Calculated properties

compound; space group; functional; result
ZrCuSiAs-type AsLaOZn; -; DFT (r2SCAN); "percentage change in lattice constant a for a volume change of 1% 0.24; per cent change in c-axis length for a unit-cell volume change of 1 per cent 0.51"
O2Si; Ibam, orthorhombic; DFT (r2SCAN); "percentage change in lattice constant a for a volume change of 1% 0.61; percent change in lattice parameter b per 1% change in volume 0.29; per cent change in c-axis length for a unit-cell volume change of 1 per cent 0.10"
intermetallic TaRu; P4/mmm, tetragonal; DFT (r2SCAN); "percentage change in lattice constant a for a volume change of 1% 0.31; per cent change in c-axis length for a unit-cell volume change of 1 per cent 0.37"
yttrium nickel aluminum sulfide (Y3NiAlS7); P6_3, hexagonal; DFT (r2SCAN); "percentage change in lattice constant a for a volume change of 1% 0.36; per cent change in c-axis length for a unit-cell volume change of 1 per cent 0.28"
sodium iron sulfide (Na3Fe2S4); Pnma, orthorhombic; DFT (r2SCAN); "percentage change in lattice constant a for a volume change of 1% 0.34; percent change in lattice parameter b per 1% change in volume 0.25; per cent change in c-axis length for a unit-cell volume change of 1 per cent 0.41"
BBaF10P; P-62m, hexagonal; DFT (r2SCAN); "percentage change in lattice constant a for a volume change of 1% 0.40; per cent change in c-axis length for a unit-cell volume change of 1 per cent 0.20"
Ho2O2S; P-3m1, trigonal; DFT (r2SCAN); "percentage change in lattice constant a for a volume change of 1% 0.32; per cent change in c-axis length for a unit-cell volume change of 1 per cent 0.36"
niobium telluride (Nb2Te3); C2/m, monoclinic; r2SCAN+rVV10; "percentage change in lattice constant a for a volume change of 1% 0.55; percent change in lattice parameter b per 1% change in volume 0.09; per cent change in c-axis length for a unit-cell volume change of 1 per cent 0.12"
H3NNaO3P; P6_3, hexagonal; DFT (r2SCAN); "percentage change in lattice constant a for a volume change of 1% 0.17; per cent change in c-axis length for a unit-cell volume change of 1 per cent 0.66"
MnCl2·2H2O; C2/m; r2SCAN+U+rVV10; "percentage change in lattice constant a for a volume change of 1% 0.51; percent change in lattice parameter b per 1% change in volume 0.30; per cent change in c-axis length for a unit-cell volume change of 1 per cent 0.27"
tetragonal C2Y; -; DFT (r2SCAN); "percentage change in lattice constant a for a volume change of 1% 0.40; per cent change in c-axis length for a unit-cell volume change of 1 per cent 0.20"
HfBe5; P6/mmm; DFT (r2SCAN); "percentage change in lattice constant a for a volume change of 1% 0.32; per cent change in c-axis length for a unit-cell volume change of 1 per cent 0.36"
PbIBr; Pnma; r2SCAN+rVV10; "percentage change in lattice constant a for a volume change of 1% 0.39; percent change in lattice parameter b per 1% change in volume 0.13; per cent change in c-axis length for a unit-cell volume change of 1 per cent 0.48"
Ge2Na2Se6Zn; I4/mcm, tetragonal; r2SCAN+rVV10; "percentage change in lattice constant a for a volume change of 1% 0.41; per cent change in c-axis length for a unit-cell volume change of 1 per cent 0.18"
intermetallic CuAl; Pnma, orthorhombic; DFT (r2SCAN); "percentage change in lattice constant a for a volume change of 1% 0.74; percent change in lattice parameter b per 1% change in volume 0.08; per cent change in c-axis length for a unit-cell volume change of 1 per cent 0.18"
Fe6GeSi; P4/mmm, tetragonal; DFT (r2SCAN); "percentage change in lattice constant a for a volume change of 1% 0.33; per cent change in c-axis length for a unit-cell volume change of 1 per cent 0.34"
langasite Ba3Fe3O14Si2Ta; -; r2SCAN+U; "percentage change in lattice constant a for a volume change of 1% 0.39; per cent change in c-axis length for a unit-cell volume change of 1 per cent 0.21"
Cu2S3Si; Cmc2_1, orthorhombic; DFT (r2SCAN); "percentage change in lattice constant a for a volume change of 1% 0.35; percent change in lattice parameter b per 1% change in volume 0.36; per cent change in c-axis length for a unit-cell volume change of 1 per cent 0.29"
Cs2MnV2O6Br2; Cmm2; r2SCAN+U; "percentage change in lattice constant a for a volume change of 1% 0.12; percent change in lattice parameter b per 1% change in volume -0.17; per cent change in c-axis length for a unit-cell volume change of 1 per cent 1.05"
CdGa4Sb4Se; R3m, rhombohedral; r2SCAN+rVV10; "percentage change in lattice constant a for a volume change of 1% 0.34; per cent change in c-axis length for a unit-cell volume change of 1 per cent 0.32"
calcium lanthanum gallium oxide (CaLaGa3O7); Cmm2, orthorhombic; DFT (r2SCAN); "percentage change in lattice constant a for a volume change of 1% 0.39; percent change in lattice parameter b per 1% change in volume 0.27; per cent change in c-axis length for a unit-cell volume change of 1 per cent 0.35"
AgMnP2S6; C2, monoclinic; r2SCAN+rVV10; "percentage change in lattice constant a for a volume change of 1% 0.13; percent change in lattice parameter b per 1% change in volume 0.16; per cent change in c-axis length for a unit-cell volume change of 1 per cent 0.65"
dysprosium iridium silicide (DyIrSi); Pnma, orthorhombic; DFT (r2SCAN); "percentage change in lattice constant a for a volume change of 1% 0.31; percent change in lattice parameter b per 1% change in volume 0.30; per cent change in c-axis length for a unit-cell volume change of 1 per cent 0.40"
TaB2; I41/amd; DFT (r2SCAN); "percentage change in lattice constant a for a volume change of 1% 0.35; per cent change in c-axis length for a unit-cell volume change of 1 per cent 0.30"